Relaxed structures from a DFT study of Al on In's site in In2O3 (Ia-3)

They can include metastable forms, forms that only their symmetry keeps from distorting, and reference structures, such as a clean host or a free molecule. Many lattices were held, and may come from another functional. Learned potentials proposed many of the starting structures, and made any amorphous part.

A supercell with the defect (1 Al, 31 In and 48 O atoms), relaxed in HSE06:
80
Lattice="0 10.157 0 0 0 -10.157 -10.157 0 0" pbc="T T T"
In -2.486 2.138 -10.126
In -7.644 2.857 -10.141
O -1.3 8.889 -9.34
O -6.468 1.354 -9.19
O -3.632 3.724 -9.183
O -8.732 6.462 -9.197
O -0.816 1.301 -8.888
O -8.888 9.341 -8.856
O -9.19 3.689 -8.802
O -4.097 6.519 -8.827
O -6.09 8.744 -8.819
O -3.695 0.96 -8.732
O -6.423 4.109 -8.732
O -1.337 6.091 -8.744
In -5.06 2.545 -7.959
In -10.126 7.671 -8.019
In -2.138 10.127 -7.671
In -7.3 0.017 -7.644
In -7.959 5.096 -7.612
In -2.872 5.088 -7.626
In -10.141 2.513 -7.3
In -5.088 7.626 -7.285
O -8.803 0.967 -6.468
O -1.33 4.098 -6.518
O -6.417 6.06 -6.499
O -0.96 8.732 -6.462
O -3.724 9.183 -6.524
O -6.048 1.425 -6.423
O -4.097 3.658 -6.417
O -9.183 6.525 -6.433
O -1.413 1.338 -6.09
O -3.657 6.417 -6.059
O -6.519 8.827 -6.06
O -8.732 3.734 -6.048
In -5.078 0 -5.078
In 0 0 -5.078
In -7.612 2.198 -5.061
In -2.531 2.872 -5.088
In -5.078 5.079 -5.078
In 0 5.079 -5.078
In -7.626 7.285 -5.069
In -2.545 7.96 -5.096
O -3.638 1.33 -4.097
O -6.499 3.74 -4.097
O -1.425 6.424 -4.108
O -8.744 8.82 -4.066
O -9.197 1.425 -3.695
O -0.974 3.633 -3.724
O -3.739 4.098 -3.657
O -6.059 6.5 -3.739
O -4.108 8.733 -3.733
O -1.354 9.191 -3.688
O -6.433 0.974 -3.632
O -8.827 6.06 -3.638
In -5.069 2.531 -2.872
In -0.016 7.645 -2.856
In -8.019 0.031 -2.486
In -7.285 5.069 -2.531
In -2.197 5.061 -2.545
In -2.856 10.141 -2.512
In -5.096 7.612 -2.197
In -0.03 2.486 -2.138
O -8.819 4.067 -1.413
O -3.733 6.049 -1.424
O -0.966 6.469 -1.354
O -6.462 9.197 -1.425
O -1.268 0.816 -1.3
O -4.067 1.413 -1.337
O -6.059 3.639 -1.33
O -9.341 8.857 -1.268
O -1.425 3.695 -0.96
O -6.524 6.433 -0.974
O -3.688 8.803 -0.966
O -8.856 1.269 -0.816
In -5.079 0 0
Al 0.001 0.001 0.001
In -5.078 5.079 0
In 0 5.078 0
In -2.512 7.301 -0.016
In -7.671 8.019 -0.03

A supercell with the defect (1 Al, 31 In and 48 O atoms), relaxed in PBEsol:
80
Lattice="0 10.157 0 0 0 -10.157 -10.157 0 0" pbc="T T T"
In -2.485 2.139 -10.124
In -7.644 2.859 -10.144
O -1.299 8.893 -9.344
O -6.472 1.353 -9.194
O -3.634 3.724 -9.188
O -8.729 6.458 -9.2
O -0.812 1.3 -8.892
O -8.892 9.344 -8.857
O -9.194 3.686 -8.804
O -4.099 6.518 -8.825
O -6.089 8.741 -8.82
O -3.699 0.957 -8.73
O -6.426 4.11 -8.734
O -1.336 6.089 -8.74
In -5.063 2.544 -7.963
In -10.124 7.672 -8.018
In -2.138 10.125 -7.671
In -7.298 0.013 -7.644
In -7.963 5.094 -7.612
In -2.875 5.089 -7.626
In -10.144 2.512 -7.298
In -5.088 7.626 -7.282
O -8.804 0.963 -6.471
O -1.331 4.1 -6.518
O -6.419 6.056 -6.498
O -0.956 8.73 -6.457
O -3.723 9.188 -6.522
O -6.047 1.423 -6.426
O -4.101 3.659 -6.419
O -9.188 6.523 -6.433
O -1.416 1.337 -6.089
O -3.658 6.419 -6.055
O -6.518 8.826 -6.057
O -8.734 3.731 -6.047
In -5.078 0 -5.078
In 0 0 -5.078
In -7.612 2.194 -5.062
In -2.531 2.875 -5.088
In -5.078 5.079 -5.078
In 0 5.079 -5.078
In -7.626 7.282 -5.068
In -2.544 7.963 -5.094
O -3.639 1.332 -4.099
O -6.498 3.738 -4.101
O -1.423 6.426 -4.109
O -8.74 8.821 -4.068
O -9.2 1.427 -3.699
O -0.969 3.635 -3.723
O -3.737 4.102 -3.659
O -6.055 6.498 -3.737
O -4.109 8.734 -3.731
O -1.353 9.194 -3.685
O -6.433 0.969 -3.634
O -8.825 6.058 -3.639
In -5.068 2.531 -2.875
In -0.012 7.645 -2.858
In -8.018 0.033 -2.485
In -7.281 5.069 -2.531
In -2.194 5.063 -2.544
In -2.858 10.145 -2.512
In -5.094 7.613 -2.194
In -0.032 2.486 -2.138
O -8.82 4.068 -1.416
O -3.731 6.048 -1.423
O -0.962 6.472 -1.353
O -6.457 9.2 -1.427
O -1.264 0.813 -1.299
O -4.068 1.416 -1.336
O -6.057 3.64 -1.331
O -9.344 8.858 -1.264
O -1.427 3.7 -0.957
O -6.522 6.434 -0.969
O -3.685 8.804 -0.962
O -8.857 1.265 -0.812
In -5.078 0 0
Al 0 0 0
In -5.078 5.079 0
In 0 5.079 0
In -2.512 7.299 -0.012
In -7.671 8.019 -0.032

A supercell with the defect (1 Al, 31 In and 48 O atoms), relaxed in RPBE:
80
Lattice="0 10.157 0 0 0 -10.157 -10.157 0 0" pbc="T T T"
In -2.481 2.136 -10.118
In -7.646 2.858 -10.146
O -1.303 8.902 -9.356
O -6.48 1.348 -9.199
O -3.621 3.729 -9.193
O -8.717 6.452 -9.204
O -0.8 1.304 -8.901
O -8.901 9.356 -8.853
O -9.199 3.677 -8.809
O -4.102 6.531 -8.832
O -6.089 8.728 -8.828
O -3.705 0.952 -8.717
O -6.42 4.114 -8.724
O -1.328 6.089 -8.727
In -5.062 2.545 -7.964
In -10.118 7.675 -8.021
In -2.135 10.118 -7.675
In -7.299 0.011 -7.646
In -7.964 5.095 -7.612
In -2.875 5.09 -7.626
In -10.146 2.511 -7.299
In -5.089 7.627 -7.282
O -8.808 0.958 -6.48
O -1.324 4.103 -6.53
O -6.413 6.052 -6.508
O -0.952 8.717 -6.452
O -3.729 9.193 -6.535
O -6.043 1.433 -6.42
O -4.105 3.648 -6.414
O -9.192 6.535 -6.428
O -1.429 1.329 -6.089
O -3.648 6.414 -6.052
O -6.53 8.833 -6.054
O -8.723 3.737 -6.043
In -5.078 0 -5.078
In 0 0 -5.078
In -7.612 2.193 -5.062
In -2.53 2.875 -5.089
In -5.078 5.079 -5.078
In 0 5.079 -5.078
In -7.626 7.282 -5.067
In -2.544 7.964 -5.094
O -3.626 1.324 -4.102
O -6.508 3.744 -4.105
O -1.433 6.42 -4.113
O -8.727 8.828 -4.067
O -9.204 1.44 -3.705
O -0.964 3.622 -3.729
O -6.051 6.509 -3.743
O -4.113 8.724 -3.736
O -1.348 9.199 -3.676
O -6.427 0.964 -3.621
O -3.743 4.105 -3.648
O -8.832 6.054 -3.626
In -5.067 2.53 -2.875
In -0.011 7.647 -2.857
In -8.021 0.039 -2.481
In -7.282 5.068 -2.53
In -2.193 5.062 -2.544
In -2.857 10.146 -2.51
In -5.094 7.613 -2.193
In -0.038 2.482 -2.136
O -8.828 4.068 -1.429
O -3.736 6.044 -1.433
O -6.452 9.205 -1.439
O -1.255 0.801 -1.303
O -4.067 1.43 -1.329
O -6.054 3.627 -1.324
O -0.958 6.48 -1.348
O -9.356 8.853 -1.255
O -1.439 3.705 -0.952
O -6.535 6.428 -0.964
O -3.676 8.809 -0.958
O -8.853 1.256 -0.801
In -5.078 0 0
Al 0 0 0
In -5.078 5.079 0
In 0 5.079 0
In -2.51 7.3 -0.011
In -7.675 8.021 -0.038
